First-principles data

Calculations on Pb2ZrSe4 (Pbam) with r2SCAN+rVV10 yield a formation energy from the elements of -1.0 eV per atom.
Calculations on NaHgI3 (C2/c) with r2SCAN+rVV10 yield a formation energy from the elements of -0.8 eV per atom.